First-principles data

amorphous 88ZrO2–5HfO2–7TeO2 (mol%); r2SCAN with HSE06's shift (remark: a learned potential made the glass); calculated Eg (Tauc): 4.57 eV; index of refraction at 633 nm: 2.195
amorphous Sb42Ge5Te53; r2SCAN+rVV10 (remark: a learned potential made the glass); density (d): 5.821 g/cm3; modulus of elasticity: 21.1 GPa; mean number of nearest neighbours: 2.70; bond length averaged over all bonds: 2.872 angstrom; formation energy per atom: 0.0291 eV per atom
amorphous Sb57Te43; r2SCAN with HSE06's shift (remark: a learned potential made the glass; this method failed a lab check: Tauc gap, between like materials); calculated Eg (Tauc): 0.371 eV
amorphous Si0.88Ba0.12O0.664N0.811; DFT-r2SCAN (remark: a learned potential made the glass); static k value: 8.06